Calculated properties

Gd3MnAlS7 [P63]; PBE+U; volume: 21.3 Å³ per atom
CuGaS2 [P4/mmm]; PBEsol; density of states within about 0.2 eV of the Fermi level: 0.367 states/eV per atom; mean Fermi velocity: 7.115 10⁵ m/s